Calculated properties

At the PBEsol level, NaAu2N in P4/mmm shows a lowest optical phonon at the zone centre (negative if imaginary) of -140.9 cm⁻¹.